First-principles data

Within r2SCAN, the (100) face of Mo2W3Mg5Sr10O30 [I4/m, #87] is found to have a valence band maximum below the vacuum level of 5.91 eV.
Within r2SCAN, LuV(BO3)2 [R-3] is found to have an incompressibility of 181 GPa.
Within r2SCAN, Ti4LaBa3O12 [P63/mmc, #194] is found to have a cell volume per atom of 12.9 Å3/atom.
Within r2SCAN+rVV10, CsTiNbO5 [Pnma] (temperature: 300) is found to have a lattice thermal conductivity along the most conductive direction at 300 K (BTE, r2SCAN) of 4.96 W/m·K, a κL (avg., isotopically pure, 300 K, r2SCAN-BTE) of 2.69 W/m·K, a four-phonon contribution to the total scattering rate of heat-carrying phonons at 300 K (BTE, r2SCAN) of 6.8 %, a phonon MFP at 50% of cumulative κL at 300 K from the Boltzmann transport equation with r2SCAN of 8.0 nm, a κL along a at 300 K (BTE, r2SCAN) of 1.97 W/m·K and a b-axis lattice thermal conductivity at 300 K from the Boltzmann transport equation with r2SCAN of 4.96 W/m·K.
Within HSE06, Ta2Dy2Pb3SrO12 [P21, #4] (remark: 4f levels left out) is found to have a calculated E_gap of 4.31 eV.
Within r2SCAN+U, AlV3O6F2 [Pmma] (remark: the magnetic order is undecided) is found to have a net spin moment of 0.33 Bohr magnetons per atom.
Within r2SCAN+rVV10, Pd2RhTh [Cmcm, #63] (no spin) is found to have a mass density of 12.74 g/cm³, a crystal binding energy relative to isolated atoms of 6.09 eV atom⁻¹ and a N(EF) of 0.304 per eV per atom.
Within r2SCAN, pseudobrookite-type magnesium dititanate is found to have a net spin moment of 0.00 Bohr magnetons per atom.
GaSeCl [Pnnm, #58] (gap: HSE06, wavelength: 193, period: 100, width: 30, height: 150) was studied in Meep, on r2SCAN with the gap of HSE06, where its wire-grid ER (193 nm) equals 39.5 dB and its transmittance of the wire-grid polarizer at 193 nm equals 26 %.
Within r2SCAN, Si7Se12S2 [I-4, #82] is found to have a calculated direct gap Eg^dir of 3.07 eV.
Within isotropic Eliashberg theory in r2SCAN, Al3Ba3Ge2Si [P-62m, #189] (spin-orbit: if heavy) is found to have a superconducting Tc within the isotropic approximation to Eliashberg theory of 8.7 K.
LiSiC [P-3m1, #164] was studied in r2SCAN, where its cell volume per atom equals 12.5 Å3/atom.